formula & symmetry & system & method & remark & computed band-gap energy [eV] \\
\hline
ordered Hf$_{0.5}$Ti$_{0.5}$VO$_{4}$ & - & thin (100)-oriented layer, ~10 Å thick, indexed on the ordered crystal's axes & r2SCAN & - & 0.00 \\
CoSnTi & Pnma & (010) surface, thickness t = 8.1 Å & PBEsol & - & 0.00 \\
As$_{2}$K$_{2}$PbSn & P3m1 & (11-20) surface, thickness t = 6.3 Å & PBEsol & - & 0.62 \\
O$_{4}$PdSr$_{2}$ & Pbam & (010) surface, thickness t = 14.6 Å & HSE06 & - & 2.30 \\
ordered RbNaCdTe$_{1.5}$Se$_{0.5}$ & Pm & - & vdW-DF-cx & - & 1.47 \\
ordered Rb$_{0.5}$K$_{0.5}$Cl$_{2}$ & P-1 & - & HSE06 & - & 3.77 \\
ordered Mg$_{0.4}$Cd$_{0.6}$S$_{0.8}$Se$_{0.2}$ & R3m & (11-20) surface, thickness t = 4.1 Å & HSE06 & - & 3.25 \\
Co4InO8 & F-43m & - & HSE06 & doubtful: the run may have ended in a false, metastable or unconverged electronic or spin state & 0.00 \\